First-principles data

CH2OH–H bond-breaking step CH3OH* → CH2OH* + H* on Al-terminated D023-ZrAl3(110) / optB88-vdW//rev-vdW-DF2 (remark: not checked against measurements) / surface reaction energy ΔE, each adsorbate in its own cell: -0.13 eV
dissociation of adsorbed Si2H6 into adsorbed SiH3SiH2 and H on F-precovered Ir(211) (12.8 F atoms per nm²), 1.09 nm² of surface per periodic cell / optB88-vdW//rev-vdW-DF2 (remark: not checked against measurements; the layer rearranges into a higher form than its reference, and a lower one may exist; a pose with a barely broken bond is lower; an adsorbed state may be short-lived; it may split as it lands; an adsorbate has partly split) / surface reaction energy ΔE, each adsorbate in its own cell: -0.76 eV
Ge(110), with one H on each top Ge atom, etch step (*Ge)(*GeH)2Ge• + ClF3(g) → (*Ge)(*GeH)2GeF + ClF2(g) (the dangling bond taking F from ClF3), 1.36 nm² cell / rev-vdW-DF2//r2SCAN+rVV10 (remark: not checked against measurements; other bonds change too) / ΔE (separated reactants → adsorbed products): -4.56 eV
B/P co-doped amorphous silica (3 B and 2 P per 14 Si, Si28B6P4O75 supercell), reaction B-O + HBr → B-Br + H-O of one molecule with one B-O bond, lowest among the bonds of this kind examined / PBE0-D3(BJ) on r2SCAN+rVV10 geometries (remark: the same calculation in r2SCAN+rVV10 missed its lab check on reaction energies; the glass is a bond-switching model; the attacked bond doesn't fully break) / E(product) − E(empty glass) − E(free molecule): -0.36 eV